Within SCAN, tetragonal Pt$_{4}$Cu$_{2}$InGa [I4/mmm] (remark: doubtful: it includes the strain energy of another functional's geometry) is found to have a ΔH$_{mix}$ relative to Pt$_{2}$CuGa (P4/mmm) and Pt$_{2}$CuIn (P4/mmm) of 25.67 meV atom⁻¹.